DFT results

r2SCAN+rVV10 run on amorphous Si3N4 with 4.3 NH2 and 4.3 NH per nm², MoCl5 adsorbed on a full inhibitor layer of 1,2,4-triazole (bound by triazole + NH2* → C2H2N3* + NH3; 3.4 per nm²), 1.16 nm² cell (remark: not checked against measurements; one patch of a glass that a learned potential made; the slab has a lower form) finished: non-dissociative adsorption energy (negative if bound) = -1.53 eV
rev-vdW-DF2//r2SCAN+rVV10 run on clean ruthenium (0001) surface, tetrakis(dimethylamido)hafnium adsorbed on a full inhibitor layer of 1,3-dimethylimidazol-2-ylidene (bound by IMe → C5H7N2* + ½ H2; 3.8 per nm²), less one molecule per cell,, in-plane cell area 1.57 nm² (remark: not checked against measurements) finished: non-dissociative adsorption energy (negative if bound) = -0.85 eV
HSE06-D3(BJ)//r2SCAN+rVV10 run on amorphous SiO₂ surface with an OH density of 4.1 nm⁻², (2,4-dimethylpentadienyl)(ethylcyclopentadienyl)ruthenium adsorbed on a full inhibitor layer of bis(dimethylamino)dimethylsilane (bound by SiMe2(NMe2)2 + H* → SiC4H12N* + C2H7N; 2.1 per nm²), in-plane cell area 1.45 nm² (remark: not checked against measurements; one patch of a glass that a learned potential made; the slab has a lower form) finished: non-dissociative adsorption energy (negative if bound) = -0.87 eV
optB88-vdW//r2SCAN+rVV10 run on amorphous Al₂O₃ surface with an OH density of 7.2 nm⁻², tetrakis(dimethylamido)molybdenum adsorbed on a full inhibitor layer of acetylacetone (enol) (bound by Hacac + OH* → C5H7O2* + H2O; 3.6 per nm²), less one molecule per cell,, in-plane cell area 1.11 nm² (remark: not checked against measurements; one patch of a glass that a learned potential made; the slab has a lower form) finished: non-dissociative adsorption energy (negative if bound) = -1.04 eV
optB88-vdW//r2SCAN+rVV10 run on clean tungsten (110) surface, p-toluidine adsorbed, in-plane cell area 1.13 nm² (remark: not checked against measurements) finished: non-dissociative adsorption energy (negative if bound) = -3.00 eV
ωB97M-V//r2SCAN+rVV10 run on amorphous HfO₂ surface with an OH density of 6.7 nm⁻², tetrakis(dimethylamido)hafnium adsorbed on a full inhibitor layer of hexanethiol (bound by HexSH + OH* → C6H13S* + H2O; 4.2 per nm²), less one molecule per cell,, in-plane cell area 1.19 nm² (remark: not checked against measurements; one patch of a glass that a learned potential made; the reference layer relaxed to a lower form) finished: non-dissociative adsorption energy (negative if bound) = -0.91 eV
rev-vdW-DF2//r2SCAN+rVV10 run on clean TiN (100) facet, HfCl4 adsorbed on a full inhibitor layer of butanethiol (bound by BuSH → C4H9S* + ½ H2; 5.6 per nm²), less one molecule per cell,, in-plane cell area 1.78 nm² (remark: not checked against measurements; the reference layer relaxed to a lower form) finished: non-dissociative adsorption energy (negative if bound) = -0.28 eV